With r2SCAN+rVV10, we obtain for one N2 molecule in non-crystalline TiO2 (at one cell's lowest site, centred 2.21 Å from the nearest atom of the undisturbed glass, closest contact N to O 2.34 Å, at rest) (remark: a learned potential made the glass) a net AIM charge on the molecule of -0.07 e, a molecular bond length of 1.114 Å, a largest atomic displacement u_max (glass atoms only) of 0.41 Å and a glass strain energy of 0.47 eV.

Calculations on Ge (Fd-3m) with Be on 0.781% of the Ge sites (3.4×10²⁰ cm⁻³) (periodic array of neutral dopants, at the undoped r2SCAN lattice, no spin-orbit coupling, conduction band edge taken at L) with r²SCAN (remark: the same calculation in HSE06 missed its lab check) yield a blue shift of the absorption edge of the undoped host at the same hole concentration in jellium of 0.634 eV, a conductivity effective mass of the undoped host with an equal hole concentration in jellium of 0.288 m0 and an unscreened plasma frequency ħω_p (undoped host, same hole density, compensating jellium) of 1.81 eV.

Calculations on perovskite CaTiO3 with 4 Nd for Ca and 4 Al for Ti in 8 formula units (one quasi-random cell, stress-free, space group P1, pseudocubic axes a ≤ b ≤ c, single domain at 0 K and fixed strain) with LDA (remark: the same calculation in r2SCAN+rVV10 missed its lab check; the perovskite cell's tilts and polarity may come from its cation order; the cell is polar, so this may be a frozen ferroelectric's response; r2SCAN+rVV10 overestimates undoped CaTiO3's permittivity) yield a large-signal permittivity along a over ±1 MV/cm of 37.2, a change in a-axis polarization from 0 to 1 MV/cm for the field polarity with the smaller response of 3.19 μC cm⁻², a Wst (1 MV/cm, E ∥ a, stiffer sense) of 1.58 J/cm³, a field-induced polarization along a at 1 MV/cm (softer sense) of 3.22 μC cm⁻² and an energy-storage density W at E = 1 MV/cm (E ∥ a, softer sense) of 1.60 J/cm³.

With optB88-vdW on rev-vdW-DF2 geometries, we obtain for an ordered monolayer of the phosphonic acid C12H24F3O3P (R-PO(OH)2 → RPO3H* + ½ H2, R = 12,12,12-trifluorododecyl) on bare RuAl(110) (3.99 molecules per nm², 1 per cell) (remark: not checked against measurements; r2SCAN+rVV10's magnetism here may be an artefact; noisy by about 0.05 eV) a substrate work function before coating of 4.92 eV.